lanthanum aluminate [No. 140]
functional: PBE
theoretical bandgap energy: 3.6 eV
measured: LaAlO3 (amorphous): band gap 5.6 eV